First-principles data

Calculations on La₃CrO (space group Pm3̄m) with r²SCAN yield a magnetic moment of 0.73 Bohr magnetons per atom.
With r²SCAN, we obtain for ferrous sulfate (space group Pmn2₁) (remark: not the ground state) a magnetic moment of 0.67 Bohr magnetons per atom.
With HSE, we obtain for a (0001)-oriented slab of Sc₄Ir₂Si (thickness ≈ 15 Å, indices referred to the ordered cell, Ti substituted for the outermost Sc) a magnetic moment of 0.14 Bohr magnetons per atom.
With GGA-PBEsol, we obtain for Fe₄Co₃Ni (space group Pmmm) a magnetic moment of 2.09 Bohr magnetons per atom.
Calculations on YMoO₄ (space group I4₁/amd) with HISS yield a magnetic moment of 0.17 Bohr magnetons per atom.
Calculations on BaTaRhO₆ (space group P312) with GGA-PBEsol yield a magnetic moment of 0.22 Bohr magnetons per atom.
With PBEsol+D3(BJ)+U, we obtain for LiDySe₂ (space group R3̄m) a magnetic moment of 1.25 Bohr magnetons per atom.
With HSE, we obtain for the (010) face of diiron carbide (space group Pbcm) (9.7 Å thick) a magnetic moment of 1.54 Bohr magnetons per atom.
With HSEsol, we obtain for MnSn₂O₂Cl₂ (space group C2/m) (remark: not the ground state) a magnetic moment of 0.71 Bohr magnetons per atom.
Calculations on the (112̄0) face of Mn₂Fe₄Ni (space group R3̄m) (3.6 Å thick) with GGA-PBEsol (remark: doubtful) yield a magnetic moment of 1.81 Bohr magnetons per atom.
Calculations on a (110)-oriented slab of MoRu₂Al (~8 Å thick, outermost Ru replaced by Co) with HSE yield a magnetic moment of 0.36 Bohr magnetons per atom.
Calculations on a (010)-oriented slab of RbCo₃O₆ (~13 Å thick, indexed on the ordered crystal's axes) with LDA yield a magnetic moment of 0.33 Bohr magnetons per atom.
With GGA-PBEsol, we obtain for the (110) surface of KFe2Se3 (space group Cmcm) (6.9 Å film) a magnetic moment of 0.21 Bohr magnetons per atom.
With HSE, we obtain for the (101̄1) face of MgCoO₃ (space group R3̄) (8.1 Å thick) a magnetic moment of 0.40 Bohr magnetons per atom.
Calculations on a (110)-oriented slab of ScRu₂Bi (~9 Å thick, outermost Ru replaced by Fe) with HSE yield a magnetic moment of 0.82 Bohr magnetons per atom.
With BEEF-vdW, we obtain for the (001) face of Co₂Cu₂Al (space group I4/mmm) (14.2 Å thick) a magnetic moment of 0.27 Bohr magnetons per atom.
Calculations on Y2V2O7 (space group C2/m) with HSE yield a magnetic moment of 0.18 Bohr magnetons per atom.
With GAM, we obtain for the (110) face of K₂MnHgCl₆ (space group P1̄) (10.8 Å thick) (remark: not the ground state) a magnetic moment of 0.50 Bohr magnetons per atom.
With vdW-DF-cx, we obtain for the (112̄0) face of Fe₃Ga₂ (space group R3̄m) (8.1 Å thick) a magnetic moment of 1.33 Bohr magnetons per atom.
With r²SCAN, we obtain for the (11-20) surface of NiCu3 (space group R-3m) (5.0 Å film) a magnetic moment of 0.14 Bohr magnetons per atom.
With r²SCAN, we obtain for CrCo₂Ge (space group Cmmm) a magnetic moment of 1.00 Bohr magnetons per atom.
With LDA, we obtain for W2Co3Pt4 (space group C2/m) a magnetic moment of 0.26 Bohr magnetons per atom.
With SCAN+rVV10, we obtain for the (001) face of rock salt americium phosphide (11.3 Å thick) a magnetic moment of 3.00 Bohr magnetons per atom.
Calculations on the (100) surface of Fe5Ir (space group Cmmm) (8.1 Å film) with HISS yield a magnetic moment of 2.66 Bohr magnetons per atom.
With r²SCAN, we obtain for a (100) film of Hf4Fe (about 12 Å thick) a magnetic moment of 0.09 Bohr magnetons per atom.
Calculations on In₂Ga₂ZnCuO₈ (space group Pm) with HSE yield a magnetic moment of 0.07 Bohr magnetons per atom.
With LDA, we obtain for the (311) face of nickel (11.5 Å thick) a magnetic moment of 0.64 Bohr magnetons per atom.
With HSE, we obtain for the (010) surface of LiMnF4 (space group P21/c) (7.0 Å film) a magnetic moment of 0.67 Bohr magnetons per atom.
With HSE, we obtain for the (010) surface of GdF3 (space group Pnma) (3.5 Å film) a magnetic moment of 1.75 Bohr magnetons per atom.
Calculations on Heusler MnRu₂Sn with HSE (remark: not the ground state) yield a magnetic moment of 0.85 Bohr magnetons per atom.
With HISS, we obtain for the (110) surface of MgFeRhPt (space group F-43m) (8.6 Å film) (remark: doubtful: the cells may be in different spin or electronic states, so their differences needn't come from the stated change) a magnetic moment of 1.08 Bohr magnetons per atom.
Calculations on a (0001)-oriented slab of CrAl₃ (~9 Å thick, outermost Al replaced by Zn) with GGA-PBEsol yield a magnetic moment of 0.80 Bohr magnetons per atom.